Simulation summary

Q: What does PBEsol+DMFT at 600 K, paramagnetic give for KMnCl₃ (space group Pnma) (double counting: following, kelvin: 600)?
A: The calculated energy gap of the paramagnetic state from dynamical mean-field theory is 4.5 eV, the maximum persistent local moment μ_loc (one Cartesian component, paramagnetic DMFT) is 4.9 μB and the maximum DMFT instantaneous local moment √⟨m_z²⟩ is 4.87 μB.